DFT results

TASK predicts that an O vacancy near the interface of HfO2/SiO2 on Si(110) (2.5 Å into the amorphous SiO2 from interface 1, the upper (110) face of Si against SiO2, at a site bonded to 2 Si) (remark: one site in one model; shallow levels aren't counted) has a Fermi-level-independent charge state within the band gap of Si of 0.00 e.
r2SCAN meta-GGA gives near-interface O vacancy in HfO₂/Si(001) (interface 1: HfO₂/top Si(001) face, depth into amorphous HfO₂: 0.3 Å, site coordination: 1 Hf + 2 Si) (remark: one site in one model; shallow levels aren't counted; the defect moves or rebonds away from this site; a nearby site is lower) a Fermi-level-independent charge state within the band gap of Si of 0.00 e.